DFT results

## Ga7PAs2Sb4 (Imm2, orthorhombic), point defect P_As^{0} (site 1 of 2), supercell of 28 atoms
HSE03 results
computed widest gap near the Fermi level: 0.640 eV
computed gap between filled and empty levels: 0.640 eV

## IrPt2S6 (C2/m), sheet, 1 layer
r2SCAN+D3(BJ) results
mean distance to the nearest neighbour: 2.376 Å
height between the outermost atoms: 2.529 Å
lattice constant a: 3.515 Å
lattice constant b: 18.34 Å

## Pt6LaGe3Si (P-6m2, hexagonal), point defect V_Ge^{0}, 33-atom supercell, referenced to the pure elements
DFT-r2SCAN results
formation energy: 1.15 eV

## VMnCsCl6 (P312, trigonal)
r2SCAN+rVV10 results
spin polarisation near the Fermi level: 100 %
largest spin moment on one atom: 4.502 μB